First-principles data

Crystal; Case; Functional; Remark; Result
initially bare amorphous HfO2, then modified (O replaced by 2 F: 10.0 per nm²); recoil ejection of HfF from the surface, kick along the outward normal to the group HfF as a whole with ligands that it shared with its neighbours, which has 3 Hf-O, 2 Hf-F and 1 F-Hf bonds to the surface and whose Hf lies 3.39 Å below the highest atom, 1.19 nm² cell at 0 K; PBEsol on r²SCAN geometries; "not checked against measurements; a learned potential made the glass"; frozen-atom removal energy (to take neutral HfF far away with every atom frozen) 20.45 eV
SiO2 α-cristobalite (101) with 4.9 Q3 silanols per nm², subsequently modified by adding 0.6 HCl per nm²; recoil ejection of H2O from the surface, non-covalently held H2O, kicked as one body along the outward surface normal, O depth 0.34 Å from the topmost atom, 1.63 nm² cell, 0 K; HSE06 on r²SCAN geometries; not checked against measurements; frozen-atom removal energy (to take neutral H2O far away with every atom frozen) 0.62 eV
bare Si0.5Ge0.5(100), with buckled dimers (p(2×2)); recoil ejection of Si from the surface, kick along the outward normal to the Si atom, which has 3 Si-Ge and 1 Si-Si bonds to the surface and lies 1.55 Å below the highest atom, 1.22 nm² cell at 0 K; PBEsol on r²SCAN geometries; not checked against measurements; frozen-atom removal energy (to take neutral Si far away with every atom frozen) 7.53 eV
initially bare cubic TaN(100), then modified (N replaced by O: 5.2 per nm²); recoil ejection of O from the surface, O recoil perpendicular to and away from the surface, outermost site, 2 O–Ta surface bonds, cell area 0.77 nm², 0 K; r²SCAN+rVV10 on r²SCAN geometries; "not checked against measurements; r2SCAN probably overstates the slab's magnetism"; frozen-atom removal energy (to take neutral O far away with every atom frozen) 8.29 eV
HCl-modified H-Si(110) (originally one H on each top Si, 4.8 HCl/nm² added); recoil ejection of H from the surface, PKA: H with 1 H–Si bond to the surface, depth from topmost atom: 0.81 Å, direction: outward normal, cell: 1.25 nm², temperature: 0 K; r²SCAN+rVV10 on r²SCAN geometries; the same calculation in r2SCAN missed its lab check on differences between elements' cohesive energies; frozen-atom removal energy (to take neutral H far away with every atom frozen) 3.81 eV
reconstructed amorphous InGaZnO4 with OH, plus 0.9 HF per nm²; recoil ejection of F from the surface, PKA: F with 1 F–Ga bond to the surface, depth from topmost atom: 0.22 Å, direction: outward normal, cell: 1.16 nm², temperature: 0 K; HSE06 on r²SCAN geometries; "not checked against measurements; a learned potential made the glass"; frozen-atom removal energy (to take neutral F far away with every atom frozen) 5.72 eV
clean Cu(111) surface after addition of 1.5 O/nm²; recoil ejection of CuO from the surface, kick along the outward normal to the group CuO as a whole with ligands that it shared with its neighbours, which has 9 Cu-Cu and 2 O-Cu bonds to the surface and whose Cu lies 1.09 Å below the highest atom, 0.66 nm² cell at 0 K; r²SCAN+rVV10 on r²SCAN geometries; the same calculation in r2SCAN missed its lab check on differences between elements' cohesive energies; frozen-atom removal energy (to take neutral CuO far away with every atom frozen) 6.70 eV
clean Ge(100)-p(2×2) buckled-dimer surface after addition of 6.3 F atoms per nm²; recoil ejection of F from the surface, T = 0 K, cell area A = 1.28 nm², outward recoil ⊥ surface, outermost F bound to 1 surface Ge; r2SCAN meta-GGA; this method missed its lab check on differences between elements' cohesive energies; frozen-atom removal energy (to take neutral F far away with every atom frozen) 4.65 eV
single-layer MoS2 in which S has been replaced by Cl at a density of 2.9 per square nanometre; recoil ejection of MoCl from the surface, kick along the outward surface normal applied to MoCl as a unit, bridging ligands included, 4 Mo-S, 1 Mo-Cl and 2 Cl-Mo surface bonds, Mo 1.90 Å beneath the topmost atom, 1.40 nm² supercell, T = 0 K; r2SCAN meta-GGA; not checked against measurements; frozen-atom removal energy (to take neutral MoCl far away with every atom frozen) 8.95 eV
initially bare TiN(100), then modified (added H: 11.2 per nm²); recoil ejection of NH3 from the surface, kick along the outward normal to the group NH3 as a whole, which has 1 N-Ti bond to the surface and whose N lies 0.49 Å below the highest atom, 0.71 nm² cell at 0 K; r2SCAN meta-GGA; not checked against measurements; frozen-atom removal energy (to take neutral NH3 far away with every atom frozen) 1.17 eV
clean Mo(100) surface after addition of 20.2 F/nm²; recoil ejection of F from the surface, T = 0 K, cell area A = 0.79 nm², outward recoil ⊥ surface, outermost F bound to 1 surface Mo; RPBE on r²SCAN geometries; "the same calculation in r2SCAN missed its lab check on differences between elements' cohesive energies; may be of another electronic state than r2SCAN's; not converged with the k-mesh"; frozen-atom removal energy (to take neutral F far away with every atom frozen) 5.61 eV